First-principles data

Task: estimate the TASK result for CsHfBr3 (cesium hafnium bromide) in P6_3/mmc, hexagonal.
Answer: average DOS within approximately ±0.2 eV of the Fermi level 0.404 states/eV per atom